DFT results

| Crystal | Space group | System | Functional | d_min(Ge–Ge) [Å] |
|---|---|---|---|---|
| B9GeAl2Sb12 | Cm | pair in the far arrangement | DFT (PBEsol) | 6.479 |
| Al5GeH18 | C2 | pair in the far arrangement | DFT (PBEsol) | 5.323 |
| Al8GeP7 | Cm | close pair | DFT (PBE) | 3.107 |